Au$_3$BaSi (I4mm, no. 107); PBEsol; energy of formation: -0.55 eV per atom
LuY$_3$La$_2$O$_9$ (P3m1, no. 156), neutral oxygen vacancy ($\mathrm{V_{O}}$) (site 5 of 9), 45-atom host supercell; HSE06; theoretical widest gap near the Fermi level: 3.088 eV; theoretical gap between filled and empty levels: 2.005 eV
Mg2CuInS4 (I-42m), Bi substituting for S, 1 in 16; PBEsol; theoretical widest gap near the Fermi level: 0.317 eV; theoretical gap between filled and empty levels: 0.000 eV
vanadium(IV) oxide(R), (101) face, 9.5-Å-thick slab; PBEsol; surface energy: 1.01 J/m²